DFT results

4H-SiC [P63mc], P on Si's site next to a vacancy of Si, on the hexagonal site of Si and the quasi-cubic site of Si, net spin 3 μB at charge 0 and 2 μB at charge -1, in a metastable form at charge -1 | DFT-r2SCAN (remark: the spin is unsure; such values missed their lab check) | spectral width of the emission at T = 0 K (e⁻ capture, initial q = 0): 0.34 eV | 0 K emission peak width (FWHM) for capture of a VBM hole by the -1 charge state: 0.34 eV
alpha-Al<sub>2</sub>O<sub>3</sub> [R-3c, #167], substitutional C on the O site (C<sub>O</sub>), net spin 0 μB at charge +4 and 1 μB at charge +3 | DFT-HSE06 (remark: it has rearranged away from the named sites; the same atoms are lower as another defect; an unsure charge correction; such values missed their lab check) | spectral width of the emission at T = 0 K (e⁻ capture, initial q = +4): 0.87 eV